DFT (r2SCAN) run on Ce₂PS (I4₁/amd) finished: mean interband ε2 from 800 to 2500 nm = 11
DFT (r2SCAN) run on Ag4Zn3Al (I4/mmm) finished: mean interband ε2 from 800 to 2500 nm = 13
DFT (r2SCAN) run on Pd₂PtAl (I4/mcm) finished: mean interband ε2 from 800 to 2500 nm = 33
r2SCAN+rVV10 run on La₆GeSe₅ (C2/m) finished: mean interband ε2 from 800 to 2500 nm = 2.0
DFT (r2SCAN) run on Ti₄Ru₅Zn (P4/mmm) finished: mean interband ε2 from 800 to 2500 nm = 15
DFT (r2SCAN) run on Ti₃Sn (Pmmn) finished: mean interband ε2 from 800 to 2500 nm = 38
DFT (r2SCAN) run on La2Pd3AlGe4 (P-4m2) finished: mean interband ε2 from 800 to 2500 nm = 25
DFT (r2SCAN) run on Hf₂CrIn (P4/mmm) finished: mean interband ε2 from 800 to 2500 nm = 20
DFT (r2SCAN) run on SrIrAs2 (Cmcm) finished: mean interband ε2 from 800 to 2500 nm = 23
DFT (r2SCAN) run on YAu₂Si (Cmcm) finished: mean interband ε2 from 800 to 2500 nm = 20
DFT (r2SCAN) run on Ni₃Ir (I4/mmm) finished: mean interband ε2 from 800 to 2500 nm = 62
DFT (r2SCAN) run on Ba₃Pd₇Sn₂ (R3̄m) finished: mean interband ε2 from 800 to 2500 nm = 28
DFT (r2SCAN) run on Zr5CuSn3 (P63/mcm) finished: mean interband ε2 from 800 to 2500 nm = 26
DFT (r2SCAN) run on FeNi5Cu2 (I4/mmm) finished: mean interband ε2 from 800 to 2500 nm = 43
DFT (r2SCAN) run on Y₂Ir₃CuP₄ (P4̄m2) finished: mean interband ε2 from 800 to 2500 nm = 28
DFT (r2SCAN) run on BaPtCu (P-6m2) finished: mean interband ε2 from 800 to 2500 nm = 8.2